Within HSE06 hybrid DFT, a neutral Hg antisite on the Se site (site 2 of 2) in Hg3SeTe2 (P3m1, trigonal) (calculated in a cell of 36 atoms) is found to have a computed highest occupied to lowest unoccupied eigenvalue gap of 0.000 eV and a maximum local spin moment of 0.000 μ_B. The (100) facet of YRhBi2 (P4/nmm, tetragonal) (film thickness 9.0 Å) was studied in r2SCAN+SOC, where its work function φ equals 3.90 eV. Within r2SCAN meta-GGA, KInGe2O6 (C2/c, monoclinic) is found to have a lattice parameter a of 10.35 Å, a b of 9.528 Å and a unit-cell edge length c of 5.636 Å. The (001) facet of Fe2GeO5 (Cmcm, orthorhombic) (film thickness 9.4 Å) was studied in HSE06 hybrid DFT (remark: doubtful), where its computed electronic band gap equals 1.88 eV. The (10-11) facet of CoNi (R-3m, rhombohedral) (film thickness 8.5 Å) was studied in N12, where its net magnetization equals 1.11 μB/atom. Pt substituting for Ag in Sr6AgCu (P-31c) (1 in 4) was studied in PET-OMAD-S (machine-learned potential), where its ΔE_sub equals -1.67 eV. The neutral Zr vacancy in a sheet of ordered Hf0.5Zr0.5S0.5Se1.5 (calculated in a cell of 48 atoms) was studied in HISS (remark: doubtful), where its electron affinity equals 4.80 eV. The (100) surface of SrRhGa3 (I4mm) (13.0 Å film) was studied in rev-vdW-DF2, where its D(E) averaged from about 0.2 eV below to about 0.2 eV above EF equals 0.564 states/eV per atom. Zn substituting for Al in Hf2AlGe4 (P-4m2) (12.5% Zn) was studied in r2SCAN+SOC, where its D(E) averaged from about 0.4 eV below to about 0.4 eV above EF equals 0.263 states/eV per atom. The (110) facet of MgTiIrGa (F-43m, cubic) (film thickness 15.3 Å) was studied in HSEsol+SOC, where its computed electronic band gap equals 0.00 eV. The neutral Ga vacancy in PtAuGa2 (P-3m1, trigonal) (vs. pure elements, 36 atoms/cell) was studied in PET-OMat-S (machine-learned potential), where its formation energy E_f equals 1.42 eV. A substitutional Sb impurity at the S site (next to 3 Cd and 1 Mg) in ordered Mg0.5Cd0.5S0.5Se0.5 (P3m1, trigonal) (1/8 substitution) was studied in HSE06 hybrid DFT (remark: doubtful: it includes the strain energy of another functional's geometry), where its ΔE_sub equals 3.15 eV. Within HSE06 hybrid DFT, the (110) facet of Ca3Ag2Zn (P4/mmm, tetragonal) (film thickness 10.2 Å) is found to have a computed electronic band gap of 0.00 eV. Within optB86b-vdW, TaCo5Al4 (P4/mmm) (remark: doubtful: it includes the strain energy of another functional's geometry) is found to have an enthalpy of formation of -0.54 eV/atom. Within DFT (PBEsol), a substitutional Fe impurity at the Ta site in tantalum disilicide (TaSi2) (P3_212, trigonal) (1/9 substitution) is found to have a D(E) averaged from about 0.4 eV below to about 0.4 eV above EF of 0.321 states/eV per atom. The (010) facet of Sr2AlGeP (P2_1/m, monoclinic) (film thickness 8.5 Å) was studied in r2SCAN+SOC (remark: doubtful: it includes the strain energy of another functional's geometry), where its surface energy equals 0.70 J m⁻². The (311) facet of VIr3 (Pm-3m, cubic) (film thickness 3.4 Å) was studied in HSE12s (remark: doubtful: it includes the strain energy of another functional's geometry), where its surface energy equals 3.48 J m⁻². Within HSE12, the (110) facet of Ta4Ru5Zn (P4/mmm, tetragonal) (film thickness 4.5 Å) (remark: doubtful) is found to have a D(E) averaged from about 0.2 eV below to about 0.2 eV above EF of 0.464 states/eV per atom. A neutral P vacancy (next to 2 B) in GaB3N2P2 (Cm) (32-atom cell) was studied in HSE06 hybrid DFT, where its D(E) averaged from about 0.4 eV below to about 0.4 eV above EF equals 0.124 states/eV per atom. A free-standing 2D crystal of SbSeCl (P3m1, trigonal) (3L) was studied in HSE12, where its computed smallest direct gap equals 0.640 eV. MgZn5Ge3O12 (P1, triclinic) was studied in SevenNet-l3i5 (machine-learned potential), where its volume equals 13.9 Å³/atom. The neutral Nb self-interstitial in Sr3Nb2O7 (I4/mmm, tetragonal) (calculated in a cell of 24 atoms) was studied in DFT-LDA, where its D(E) averaged from about 0.4 eV below to about 0.4 eV above EF equals 0.464 states/eV per atom. A substitutional Fe impurity at the Mo site (next to 8 Mo) in ordered W0.375Mo0.625 (Im-3m, cubic) (1/20 substitution) was studied in r2SCAN meta-GGA, where its D(E) averaged from about 0.4 eV below to about 0.4 eV above EF equals 0.522 states/eV per atom, its spin polarization P close to the Fermi level equals 4.89 % and its maximum local spin moment equals 3.048 μ_B. Within r2SCAN meta-GGA, Cu3NiTeSe3 (R3m) is found to have a volume of 21.2 Å³/atom. Within DFT (PBEsol), ordered In0.5Ga0.5S (I4/mcm, tetragonal) is found to have a D(E) averaged from about 0.4 eV below to about 0.4 eV above EF of 0.099 states/eV per atom. Within DFT-LDA, a free-standing 2D crystal of ordered Hf0.75Ti0.25SSe (Pm, monoclinic) (2L) is found to have an electron affinity of 5.63 eV. Within r2SCAN meta-GGA, the (10-10) facet of Ti2Co3Ge (P6_3/mmc, hexagonal) (film thickness 4.2 Å) is found to have a ⟨dNN⟩ of 2.370 Å, an extent of the slab's atomic coordinates along the surface normal of 3.085 Å and a closest atom–atom distance of 2.237 Å. Within PBEsol+DMFT, ordered Ba0.5Sr0.5LaCo2O5 (I4/mmm, tetragonal) is found to have a largest persistent d-electron local moment in the paramagnet of 2.965 μ_B and a largest instantaneous d-shell moment m_inst of 3.048 μ_B. Within r2SCAN meta-GGA, the (11-20) facet of RuCo2Ni (P-6m2, hexagonal) (film thickness 7.7 Å) is found to have a surface energy of 2.40 J m⁻². Within HSE06 hybrid DFT, a neutral In vacancy (site 1 of 4) in In4Ga2PAs5 (P1) (36-atom cell, from the pure elements) (remark: doubtful: it includes the strain energy of another functional's geometry) is found to have a formation energy E_f of 4.09 eV. The neutral Ta vacancy (site 1 of 3) in Ta4Nb3VC8 (P2/m, monoclinic) (vs. pure elements, 32 atoms/cell) was studied in r2SCAN+D3(BJ), where its formation energy E_f equals 4.47 eV. Within PBE0-1/3, a substitutional Br impurity at the I site (site 2 of 2) in Rb2InBiI6 (R3, rhombohedral) (1/24 substitution) is found to have a computed max. energy gap near EF of 3.093 eV and a computed highest occupied to lowest unoccupied eigenvalue gap of 3.093 eV.